Computed values

Si on Hf's site next to Y on Hf's site in HfO2 (Pca21) (charge 0, spin 1/2, about C1 symmetry, nucleus: Hf with 7 O at 2.08 to 2.34 Å, 3.38 Å from the atom with the most spin) was studied in r2SCAN on HSE06 geometries (remark: a lower, rearranged state exists; the electron may be partly the host's own; the isotropic part lacks core polarization), where its isotropic component of the ¹⁷⁷Hf hyperfine tensor equals -12.4 MHz and its dipolar ¹⁷⁷Hf hyperfine coupling constant T (A∥ = a_iso + 2T) equals 0.34 MHz.